Calculated properties

We ran ωB97M-V with measured sublimation enthalpies on the reaction Ru(EtCp)2(g) + 14 O2(g) → Ru(s) + 14 CO2(g) + 9 H2(g) (remark: this method missed its lab check) and found that its reaction enthalpy ΔH at T = 298 K is -56.80 eV. We ran ωB97M-V with measured sublimation enthalpies on the reaction 2 Al(CH3)3(g) + MoO2I2(g) → Mo(s) + 2 AlI(g) + 2 CO(g) + H2(g) + 4 CH4(g) (remark: this method missed its lab check) and found that its reaction enthalpy ΔH at T = 298 K is 0.82 eV.